Calculated properties

Calculations on spinel Lu2CdSe4 with r2SCAN+rVV10 yield a density of 6.80 g/cm³, an energy above competing phases of -5 meV/atom and a cohesive energy of 4.75 eV/atom. In the lab, Lu2CdSe4 (Fd-3m) shows a density of 6.76 g/cm³ (spinel, X-ray density).
Calculations on A-type Nd2O3 with DFT-HSE06 yield a density of 7.25 g/cm³ and an energy above competing phases of 27 meV/atom. As measured, it has a density of 7.24 g/cm³ (293 K).
Calculations on scheelite-type CaZnF4 with r2SCAN+rVV10 yield a density of 4.03 g/cm³ and a cohesive energy of 4.68 eV/atom.
With r2SCAN+rVV10, we obtain for Cs2Ga2Te5 (space group C2/c) a density of 4.77 g/cm³, an energy above competing phases of 17 meV/atom and a cohesive energy of 3.02 eV/atom.
Calculations on Zn3Ga6Al4Ge3P16 (space group P-43n) with r2SCAN+rVV10 yield a density of 3.72 g/cm³, an energy above competing phases of 4 meV/atom and a cohesive energy of 3.82 eV/atom.
Calculations on Cr7C5 (space group C2/m) with DFT-r2SCAN yield a density of 6.39 g/cm³, an energy above competing phases of 40 meV/atom, a cohesive energy of 5.17 eV/atom and a states at Fermi level of 0.40 per eV per atom.
With DFT-r2SCAN, we obtain for KTa7Mo2C9 (space group P4/mmm) a density of 11.46 g/cm³, a cohesive energy of 7.58 eV/atom and a states at Fermi level of 0.513 per eV per atom.
Calculations on Ba3Lu2O5I2 (space group I4/mmm) with DFT-r2SCAN yield a density of 6.60 g/cm³, an energy above competing phases of 14 meV/atom and a cohesive energy of 5.73 eV/atom.
With DFT-r2SCAN, we obtain for TaPd2 (space group Immm) a density of 14.03 g/cm³, an energy above competing phases of -11 meV/atom, a cohesive energy of 5.82 eV/atom and a states at Fermi level of 0.57 per eV per atom.
With DFT-PBEsol, we obtain for Ta11Ru6Hg2 (space group I4/mmm) a density of 15.75 g/cm³, an energy above competing phases of 43 meV/atom and a states at Fermi level of 0.34 per eV per atom.
With DFT-r2SCAN, we obtain for Sr10Ni5O19 (space group C2/m) a density of 5.51 g/cm³, an energy above competing phases of 32 meV/atom and a cohesive energy of 5.05 eV/atom.
With r2SCAN+rVV10, we obtain for PdInTe4 (space group C2/c) a density of 7.43 g/cm³, a cohesive energy of 3.15 eV/atom and a states at Fermi level of 0.408 per eV per atom.
With DFT-r2SCAN, we obtain for SnSO4 (space group Pnma) a density of 4.01 g/cm³, an energy above competing phases of 39 meV/atom and a cohesive energy of 4.36 eV/atom. Experiment gives it a density of 4.15 g/cm³ (orthorhombic, 298 K).
With DFT-r2SCAN, we obtain for AlV2O4 (space group P21/m) a density of 4.49 g/cm³, an energy above competing phases of 68 meV/atom and a cohesive energy of 6.24 eV/atom.
With DFT-r2SCAN, we obtain for monoclinic AlNbO4 a density of 4.33 g/cm³, an energy above competing phases of -27 meV/atom and a cohesive energy of 6.66 eV/atom.
With DFT-r2SCAN, we obtain for LuNi2Al3 (space group P6/mmm) a density of 6.79 g/cm³, an energy above competing phases of 36 meV/atom, a cohesive energy of 4.71 eV/atom and a states at Fermi level of 0.45 per eV per atom.